Simulation summary

1. Sb₃InGa₂Se₆Te₃, nanosheet: SevenNet-l3i5+D3(BJ) (machine-learned potential) (remark: doubtful: the cell and its end members may not have kept one structure) mixing enthalpy ΔH_mix with respect to SbGaSe₂Te and SbInSe₂Te in the same 2D structure -2.165 meV per atom